According to WC, the CsBaIrH₆(110) surface (space group F4̄3m) (thickness t = 11.7 Å) has a calculated minimum direct band gap of 2.685 eV.
According to DFT-PBEsol, Ta₄CoAl (space group P4/mcc) has a D(E) averaged from about 0.4 eV below to about 0.4 eV above EF of 0.858 states/eV per atom.
According to DFT (LDA), TiMo2NbSe8 (space group Pmm2) has a D(E) averaged from about 0.4 eV below to about 0.4 eV above EF of 0.611 states/eV per atom.
According to DFT-r2SCAN, the GdCu₂Ge₂(100) surface (space group I4/mmm) (thickness t = 6.0 Å) has a magnetic moment per atom of 1.52 Bohr magnetons per atom.
At the DFT-PBEsol level, substitutional S on the As site in In₄N₂AsSb (space group Pmm2) (on 1 of 4 sublattice sites) shows a D(E) averaged from about 0.4 eV below to about 0.4 eV above EF of 0.245 states/eV per atom.
According to vdW-DF-cx, the Hf₂MoPd(110) surface (space group P4/mmm) (thickness t = 7.0 Å) (remark: doubtful: it includes the strain energy of another functional's geometry) has a specific surface energy of 2.53 J m-2.
According to optB88-vdW, the La₃Au₂Si₄(010) surface (space group C2/m) (thickness t = 6.4 Å) (remark: doubtful: it includes the strain energy of another functional's geometry) has a specific surface energy of 1.36 J m-2.
According to DFT-PBEsol, Sc₃RuPt₂ (space group P4/mmm) has a minimum optical phonon frequency ω_min at the Γ point (imaginary modes negative) of 77.08 1/cm.
At the rSCAN level, a sheet of AlB3N2P2 (space group Cm) (1 layer) shows a calculated VBM–CBM gap of 1.98 eV.
At the PET-OMat-S (machine-learned potential) level, substitutional Au on the Pd site in CaPd₄Ge₂ (space group P4₂/mnm) (on 1 of 16 sublattice sites) shows a substitutional energy of 0.51 eV.
According to SevenNet-0 (machine-learned potential), Zr substituting for V in ScV2B6 (space group P6/mmm) (1 in 12) has a substitutional energy of -0.48 eV.
At the SOGGA level, As₂OSe₂ (space group C2/m) (remark: doubtful) shows a harmonic mean of the directional hole effective masses of 0.613 mₑ.
According to DFT-PBEsol, Co3Rh5Zn4B4 (space group P1) has a volume of 11.0 A^3/atom.
At the PET-OMat-S (machine-learned potential) level, Li4Ga4S4Te3Se (space group P1) shows a volume of 24.4 A^3/atom.
At the DFT-r2SCAN level, Cu₂In₂SeS₃ (space group C2) shows a ΘD (elastic) of 272.8 K.
According to DFT-HSE06, substitutional Sn on the Po site in La₄PoTe₃ (space group Pm3̄m) (on 1 of 4 sublattice sites) (remark: doubtful) has a substitutional energy of 0.60 eV.